Computed values

When YPb<sub>2</sub> intermetallic (P6/mmm, #191) is calculated with GGA-PBE (remark: doubtful), the Fermi-level density of states is 0.593 states/eV per atom. We ran GGA-PBEsol on orthorhombic Sb₂TiAlO₆ (Pmm2, #25) (external pressure of 2.5 GPa) and found that its longest center-to-vertex distance in the Al coordination polyhedron is 1.913 angstrom and its (V − V<sub>0</sub>)/V<sub>0</sub> is -2.469 %. We ran GGA-PBEsol on CrNbSe4 (P-6m2) (remark: doubtful: it includes the strain energy of another functional's geometry) and found that its formation energy per atom is -0.64 eV/atom. We ran revTPSS on strontium calcium oxide (SrCa<sub>3</sub>O<sub>4</sub>) (C2/m, #12) and found that its calculated band gap is 3.55 eV. When barium aluminum lead oxide (BaAl<sub>2</sub>PbO<sub>6</sub>) (P4/mmm, #123) (at 1.5 GPa) is calculated with r²SCAN, the atomic volume is 11.0 Å3/atom. When cubic AlSb (+4.5% biaxial strain in the (111) plane, other dimensions held) is calculated with PBE0, the calculated band gap is 1.79 eV. Measurements on unstrained AlSb (zincblende, F-43m) find a band gap of 1.6 eV (0 K). We ran HSE on magnesium cadmium fluoride (MgCdF<sub>4</sub>) (Cmmm, #65) (-3% biaxial strain in the (010) plane) and found that its calculated band gap is 6.68 eV. We ran DFT-LDA on yttrium gallium aluminum nitride (YGaAlN<sub>3</sub>) (P3m1, #156) and found that its mean high-frequency relative permittivity is 6.588. We ran DFT-LDA on cobalt nickel silicide (Co<sub>3</sub>Ni<sub>2</sub>Si<sub>10</sub>) (C2/m, #12) and found that its lowest Γ-point phonon frequency excluding acoustic modes (imaginary reported as negative) is 131.1 1/cm. When EuCoZn4 (Pmma) is calculated with PBE+U, the magnetic moment per atom is 1.18 μB/atom. When an atomically thin sheet of GeSb<sub>2</sub>Se<sub>4</sub> is calculated with rev-vdW-DF2 (remark: doubtful), the ionisation energy is 5.81 eV. When MgGeO2 (C2/m) is calculated with HSE06@PBE, the calculated band gap is 3.51 eV. When WMo3 (Cmmm) is calculated with GGA-PBE, the atomic volume is 15.8 Å3/atom. When scandium indium aluminum nitride (Sc<sub>3</sub>InAlN<sub>5</sub>) (R3m, #160) (+3% biaxial strain in the (0001) plane) is calculated with r²SCAN, the electron band mass is 0.47 m₀. We ran GGA-PBE on In2AlP3 (P3m1) (+2% biaxial strain in the (11-20) plane) (remark: doubtful) and found that its mean high-frequency relative permittivity is 10.53 and its long-wavelength index of refraction (isotropic average) is 3.246. When Sc4GaN5 (I4/mmm) is calculated with r²SCAN, the harmonic mean of the directional hole effective masses is 0.365 m₀. When HfMoCSi (R3m, #160) is calculated with PET-MAD-S 1.6 (machine-learned potential), the incompressibility is 194 GPa. We ran r²SCAN on B1 CrN (remark: not the ground state) and found that its magnetic moment per atom is 1.46 μB/atom. When Ga4TeSe2S (R3m) (-2.4% biaxial strain in the (0001) plane) is calculated with PBE+D3, the harmonic mean of the directional hole effective masses is 0.253 m₀. When KCuTiN₂ (potassium copper titanium nitride) (#115) is calculated with PET-MAD-S 1.6 (machine-learned potential) (remark: without LO-TO splitting), the top zone-centre optical mode is 532 1/cm. We ran GGA-PBEsol on GeSi3C3Sn (Pm) and found that its unit-cell parameter a is 5.991 angstrom, its unit-cell parameter b is 3.261 angstrom, its c lattice constant is 6.476 angstrom, its density is 4.304 g/cm^3, its mean nearest-neighbor separation is 1.957 angstrom and its cell angle beta (conventional cell) is 108.2 °. When In<sub>6</sub>N<sub>5</sub>P (P3m1, #156) is calculated with LAK, the density of states within about 0.4 eV of the Fermi energy is 0.051 states/eV per atom. We ran GW (G₀W₀@PBE) on ZnSiN<sub>2</sub> (P3m1, #156) and found that its calculated band gap is 1.75 eV. We ran HSE06@PBE on indium aluminum antimonide (InAl<sub>2</sub>Sb<sub>3</sub>) (P3m1, #156) and found that its calculated band gap is 1.38 eV.